Calculated properties

* Rh (Fm-3m, cubic), He_i diffusion: r2SCAN + harmonic transition-state theory (remark: not checked against measurements; rough, as the barrier is comparable to kT; most of the impurity would be trapped at vacancies, so a measured diffusivity would be lower) common logarithm of the diffusion constant in m² s⁻¹ at 100 °C -9.3, common logarithm of the diffusion constant in m² s⁻¹ at 400 °C -8.5, common logarithm of the diffusion constant in m² s⁻¹ at 800 °C -8.1, activation energy for diffusion from the Arrhenius slope at 400 °C 0.14 eV, log₁₀[D₀/(m² s⁻¹)] at 400 °C -7.4